Simulation summary

Compound & System & Functional & Remark & ²H quadrupole coupling constant C_Q [MHz] & EFG tensor asymmetry \\
\hline
amorphous InGaZnO4 with a low mass density of 5.24 g cm⁻³ & H atom (neighbours Ga at 1.63 Å (which has 3 O), Zn at 1.73 Å (3 O); nearest O at 2.66 and 2.72 Å) at an O vacancy holding one H (charge +1; as H on metal; the missing O was bonded to 2 Ga and 1 Zn; nearest metals Ga at 1.7 Å, Zn at 1.8 Å, Ga at 2.8 Å, Zn at 3.4 Å and Ga at 3.7 Å) & r2SCAN meta-GGA & such values missed their lab check, which had only other elements; a learned potential made the glass; the structure isn't a minimum in HSE06; includes a lasting rearrangement of the glass & 0.094 & 0.08 \\